Computed values

| crystal | space group | case | theory | result |
|---|---|---|---|---|
| CsMg4Bi3 | No. 123 | - | HSE06 | calculated widest band gap in the vicinity of the Fermi level 1.161 eV; calculated HOMO-LUMO energy gap ΔE_HL 1.161 eV |
| OsClBr3 | No. 9 | V_Os[0], 30-atom simulation cell | HSE06 | calculated widest band gap in the vicinity of the Fermi level 0.812 eV; calculated HOMO-LUMO energy gap ΔE_HL 0.812 eV; total spin moment per cell 12 μ_B; max. atomic spin moment m_s 1.997 μ_B |